Simulation summary

The reaction Zn-O + H2O → Zn-OH + H-O of one molecule with one Zn-O bond in ZnSnO3 in the amorphous state (at one 1.98 Å bond picked for a low product, with the attacked Zn bonded to 5 O, and the leaving O to 2 Zn and 2 Sn at angles of 94°, 102° and 108° to the bond) was studied in PBE0-D3(BJ) on r2SCAN+rVV10 geometries (remark: the same calculation in r2SCAN+rVV10 missed its lab check on reaction energies; a learned potential made the glass; other bonds change too; the search is unsure in glasses with a metal; the attacked bond doesn't fully break), where its overall reaction energy from the free gas molecule and guest-free glass to the product (negative if downhill) equals -0.15 eV.

the cleavage of CC(O)CC(CF2)O* into CCCC(CF2)O* and O* on Al/Cu-terminated η2-CuAl(001) (setting with b shortest and a longest) was studied in r2SCAN+rVV10//rev-vdW-DF2 (remark: not checked against measurements), where its reaction energy for separately adsorbed reactants and products equals -0.84 eV.

The reaction Ge-H* + Ti(NMe2)4 → Ge-Ti(NMe2)3* + HNMe2 (ligand exchange on a hydrogen-ended surface) on H-passivated Ge(111), one H per top Ge (1.25 nm² cell) was studied in HSE06-D3(BJ)//r2SCAN+rVV10 (remark: not checked against measurements), where its E_rxn (separated products vs. separated reactants) equals -0.61 eV.

Within r2SCAN+rVV10//rev-vdW-DF2, the reaction Si2H6* → 2 SiH3* on Ni/Si-terminated NiSi(111) precovered with 1.9 acac per nm² (1.54 nm² cell, acac: acetylacetonate) (remark: not checked against measurements) is found to have a reaction energy for separately adsorbed reactants and products of -1.39 eV.

the surface reaction TiCl4* + SiCl3* → TiCl3* + SiCl4* on the mixed Si/Ti-terminated C54-TiSi2(131) surface (axes a < b < c) was studied in rev-vdW-DF2 (remark: this method puts whole depositions too far uphill), where its reaction energy for separately adsorbed reactants and products equals 1.53 eV.

Within optB88-vdW//rev-vdW-DF2, the reaction Al(acac)Cl2* → Al(acac)Cl* + Cl* on Al-terminated NiAl(100) (acac: acetylacetonate) (remark: this method puts whole depositions too far uphill; an adsorbate has partly split) is found to have a reaction energy for separately adsorbed reactants and products of -0.27 eV.

CH3NC(CH3)O* → CH3C(O)NCH2* + H* on Cu(111) was studied in r2SCAN+rVV10//rev-vdW-DF2 (remark: not checked against measurements), where its reaction energy for separately adsorbed reactants and products equals 0.58 eV.

Within r2SCAN+rVV10//rev-vdW-DF2, the reaction of adsorbed Al(CH3)3Cl with adsorbed MoCl4 to form adsorbed Al(CH3)2Cl and Mo(CH3)Cl4 on Mo(111) (remark: this method puts whole depositions too far uphill) is found to have a reaction energy for separately adsorbed reactants and products of -1.80 eV.

The reaction O-SiHCl2* + OH → O-SiCl2(OH)* + H (ligand's substitution by a radical; following O-H* + SiHCl3 → O-SiHCl2* + HCl; the grafted Si is bonded to one O of the surface) on α-cristobalite SiO2(101) with a single-silanol surface concentration of 4.9 × 10¹⁴ cm⁻² (1.63 nm² cell) was studied in rev-vdW-DF2//r2SCAN+rVV10 (remark: not checked against measurements), where its energy of reaction ΔEr (reactants and products both separated) equals -1.87 eV.

the reaction Hf(CH3O)(MeCp)2(CH3)* + H* → Hf(CH3O)(MeCp)(CH3)* + MeCpH* on Hf/N-terminated HfN(100) (MeCpH: 1-methylcyclopentadiene) was studied in r2SCAN+rVV10//rev-vdW-DF2 (remark: this method puts whole depositions too far uphill), where its reaction energy for separately adsorbed reactants and products equals -0.31 eV.

Within rev-vdW-DF2//r2SCAN+rVV10, the reaction SiH2Cl* → SiH2* + Cl* (further dissociation; following SiH2Cl2 → SiH2Cl* + Cl*; the grafted Si is bonded to three Co of the surface) on bare Co(0001) (0.84 nm² cell) (remark: not checked against measurements) is found to have an E_rxn of -0.16 eV.

Within ωB97M-V//r2SCAN+rVV10, the ligand transfer F* + AlCl(CH3)2 → CH3* + AlFCl(CH3), which hands CH3 to a top Al atom (originally bonded to 3 O and 3 F; already with 2 CH3 in place of as many F) on fluorinated α-Al2O3(0001), with 15.3 F per nm² (1.37 nm² cell) (remark: not checked against measurements; a surface atom is also pulled from its site; other bonds change too) is found to have a reaction energy at infinite separation of both reactants and products of 1.66 eV, a ΔE from separated reactants to adsorbed products, prior to desorption of 0.48 eV and a desorption energy (E_des) of the gas-phase product of 1.18 eV.

CCHCHCO* → CCHCHC* + O* on Pt(111) was studied in r2SCAN+rVV10//rev-vdW-DF2 (remark: not checked against measurements), where its reaction energy for separately adsorbed reactants and products equals 0.42 eV.

*SiH3CH3 decomposition to *CH3 + *SiH3 over the Si-terminated (110) facet of Mo3Si already covered by 17.7 F adatoms per nm² (1.35 nm² cell) was studied in optB88-vdW//rev-vdW-DF2 (remark: not checked against measurements; the surface itself rearranges; the layer rearranges into a higher form than its reference, and a lower one may exist), where its reaction energy for separately adsorbed reactants and products equals 2.67 eV.

The reaction Na-O + HF → Na-F + H-O of one molecule with one Na-O bond in Na2Si2O5 in the amorphous state (at one 2.55 Å bond picked for a low transition state, with the attacked Na bonded to 5 O, and the leaving O to 1 Si and 3 Na at angles of 84°, 89° and 161° to the bond) was studied in r2SCAN on r2SCAN+rVV10 geometries (remark: the same calculation in r2SCAN+rVV10 missed its lab check on reaction energies; a learned potential made the glass; other bonds change too; the search is unsure in glasses with a metal; the molecule falls apart with no barrier; the attacked bond doesn't fully break), where its overall reaction energy from the free gas molecule and guest-free glass to the product (negative if downhill) equals -1.69 eV.

The reaction P=O + H2 → P(H)-OH of one molecule with one P=O bond in phosphorus-doped oxide (PSG) with 1 P per 8 Si (Si32P4O74 cell) (at one 1.46 Å bond picked for a low transition state, with the attacked P bonded to 4 O, and the double bond's O to 1 P) was studied in PBE0-D3(BJ) on r2SCAN+rVV10 geometries (remark: the same calculation in r2SCAN+rVV10 missed its lab check on reaction energies; the glass is a bond-switching model), where its overall reaction energy from the free gas molecule and guest-free glass to the product (negative if downhill) equals 0.84 eV.

Within RPBE//r2SCAN+rVV10, the etch step XeF2(g) → F (on 1 Mo) + XeF (near the surface, with no covalent bond to it) (XeF2 breaking its Xe-F bond) on clean (001)-oriented β-Mo2N slab (1.44 nm² cell) (remark: not checked against measurements; its electronic state is in doubt; r2SCAN+rVV10's magnetism here may be an artefact; the surface is metastable, as it has a lower form) is found to have a reaction energy from the separated reactants to the product of -3.08 eV.

Within r2SCAN+rVV10//rev-vdW-DF2, NH3* dissociating to NH2* + H* on Ru(10-15) at 1.2 chd/nm² (1.69 nm² cell, chd: 1,3-cyclohexadiene) (remark: not checked against measurements) is found to have a reaction energy for separately adsorbed reactants and products of -0.77 eV.

SiH2OCH3* → CH3O* + SiH2* on the Si-terminated HfSi(210) surface (b < c < a) was studied in optB88-vdW//rev-vdW-DF2 (remark: not checked against measurements), where its reaction energy for separately adsorbed reactants and products equals -0.11 eV.

The reaction Pb (adatom) + Si (top layer) → Pb (top layer) + Si (adatom) (an adatom's exchange into the top layer) on clean Si0.75Ge0.25(001)-2×1, strained to the lattice of Si (−1.0%) (2.36 nm² cell) was studied in rev-vdW-DF2//r2SCAN+rVV10 (remark: not checked against measurements; one random arrangement of the alloy), where its E_rxn equals 0.36 eV.

Within r2SCAN on r2SCAN+rVV10 geometries, the reaction Si-O + H2S → Si-SH + H-O of one molecule with one Si-O bond in amorphous SiO2 with one OH group to six Si (modelled as Si36O75H6) (at one 1.59 Å bond picked as typical, with the attacked Si bonded to 4 O, and the leaving O to 2 Si at an angle of 172° to the bond) (remark: the same calculation in r2SCAN+rVV10 missed its lab check on reaction energies; the glass is a bond-switching model; the attacked bond doesn't fully break) is found to have an overall reaction energy from the free gas molecule and guest-free glass to the product (negative if downhill) of 1.99 eV.

The reaction La-O + CH3OH → La-OCH3 + H-O of one molecule with one La-O bond in amorphous La2Si2O7 (at one 2.36 Å bond picked for a low transition state, with the attacked La bonded to 6 O, and the leaving O to 1 Si and 2 La at angles of 101° and 165° to the bond) was studied in PBE0-D3(BJ) on r2SCAN+rVV10 geometries (remark: the same calculation in r2SCAN+rVV10 missed its lab check on reaction energies; a learned potential made the glass; other bonds change too; the search is unsure in glasses with a metal), where its overall reaction energy from the free gas molecule and guest-free glass to the product (negative if downhill) equals -0.69 eV.

the dissociation of adsorbed HCHO into adsorbed CH2 and O on CO-precovered Ir(111) (7.8 CO per nm²) (1.03 nm² cell) was studied in r2SCAN+rVV10//rev-vdW-DF2 (remark: not checked against measurements; the layer rearranges into a higher form than its reference, and a lower one may exist), where its reaction energy for separately adsorbed reactants and products equals 0.03 eV.

Within r2SCAN+rVV10//rev-vdW-DF2, the surface reaction H2(ad) → 2 H(ad) on Rh(211) with coadsorbed CH2CHCH2 (2.8 nm⁻²) (1.07 nm² cell) (remark: not checked against measurements; an adsorbed state may be short-lived; it may split as it lands; the slab's lower magnetic state isn't used) is found to have a reaction energy for separately adsorbed reactants and products of -0.65 eV.